DFT results

[PET-OMat-S (machine-learned potential)] Rh₄Ni (C2/m): volume per atom = 13 Å³/atom
[PET-OMAD-S (machine-learned potential)] K4ICl3 (Pm-3m): G_VRH = 8.46 GPa, modulus of elasticity (Hill average) = 21.63 GPa, maximum zone-centre phonon frequency ω_max of the modelled cell = 176.2 1/cm, energy relative to the composition-weighted average of KCl and KI in their Fm-3m forms = 41.49 meV/atom, Poisson's ratio (Hill) = 0.279, polycrystalline longitudinal sound velocity = 3.417 km s⁻¹
[HSE06+BSE] paraelectric BaAl₂O₄: n(589 nm) with excitonic effects = 1.793 [measured: BaAl2O4 (P63): refractive index = 1.683 (at 589 nm)]
[HSE06 hybrid DFT] Y3Sc2InN6 (C2/m): theoretical band-gap energy = 1.7 eV
[r2SCAN+rVV10] ordered W₀.₅Mo₀.₅Se₀.₅Te₁.₅ (Pmn2₁), freestanding sheet, 1 monolayer (remark: doubtful): valence band maximum below the vacuum level = 5.2 eV
[r2SCAN meta-GGA] Zr₃N₂ (R3m), (11-20)-oriented surface, 9.6 Å thick layer: ⟨dNN⟩ = 2.157 angstrom, film thickness t from the outermost nuclear positions = 8.203 angstrom, minimum distance between any two atoms = 2.009 angstrom
[AM05] MgMoPt₆ (P4/mmm), indium incorporated on the magnesium sublattice, 1 in every 4 substituted: electronic density of states near the Fermi level (within about 0.4 eV) = 0.714 states/eV per atom
[OFR2] In₃AlN₃As (Pm), neutral indium vacancy (site 3 of 3), cell size N_atoms = 32: electronic density of states near the Fermi level (within about 0.4 eV) = 0.205 states/eV per atom
[MACE-MPA-0 (machine-learned potential)] CaMg₈Al₄ (C2/m), neutral magnesium vacancy (12-fold site), 26-atom simulation cell, with respect to the elemental phases: E_form = 0.8 eV
[r2SCAN+D3(BJ)-ATM] c-In₂O₃: formation enthalpy = -1.9 eV per atom [measured: formation enthalpy = -926 kJ/mol (bixbyite)]
[HISS] Nb₂CoNi₃ (P6₃/mmc), (10-10)-oriented surface, 4.1 Å thick layer: electronic density of states near the Fermi level (within about 0.2 eV) = 0.384 states/eV per atom, spin polarization near EF = 9.80 %, largest local spin magnetic moment μ_spin = 2.191 Bohr magnetons
[DFT (PBEsol)] WRhPtNi (I-4m2): volume per atom = 14 Å³/atom
[PET-MAD-S 1.6+D3(BJ) (machine-learned potential)] Cs₂ThI₆ (P-3m1) (remark: without LO-TO splitting): top zone-centre optical mode = 147 1/cm
[HLE17] NaY₃SiS₇ (P6₃), neutral sodium interstitial, cell size N_atoms = 24: total spin moment ms of the cell = 1.007 Bohr magnetons, largest local spin magnetic moment μ_spin = 0.393 Bohr magnetons
[AM05] Ag3Te (P63/mmc) (remark: doubtful: it includes the strain energy of another functional's geometry): formation enthalpy = 0.0 eV per atom
[r2SCAN meta-GGA] ScFe₂CP (Cmcm): unit-cell edge length a = 3.487 angstrom, unit-cell edge length b = 10.23 angstrom, unit-cell parameter c = 6.476 angstrom, mass density = 5.740 g cm⁻³, ⟨dNN⟩ = 1.976 angstrom, mean nearest-neighbour (NN) separation for iron = 1.742 angstrom